First-principles data

bare Mo(110), bis(ethylbenzene)molybdenum adsorbed on a full inhibitor layer of butylphosphonic acid (bound by BuPO3H2 → PC4H10O3* + ½ H2; 5.9 per nm²), less one molecule per cell,, 1.54 nm² cell, gas at 10 Pa by transition-state theory on optB88-vdW//r2SCAN+rVV10 (remark: not checked against measurements; the reference layer relaxed to a lower form; with estimated vibrations) → log10 θeq of the intact molecule at 250 °C, neglecting reactions -8.1
SiO2 in the amorphous state, one H2O molecule, at one cell's bottleneck, in a ring of 11 Si and 11 O atoms, centred 2.18 Å from the nearest atom of the undisturbed glass, closest contact H to O 1.71 Å, at the transition state by r2SCAN+rVV10 (remark: a learned potential made the glass; a lower path may be missing; the top is approximate, as no saddle converged) → molecular Bader charge -0.02 e, max. bond length (molecule) 0.965 Å, Δr_max of the host atoms 0.35 Å, distortion energy of the glass matrix 0.31 eV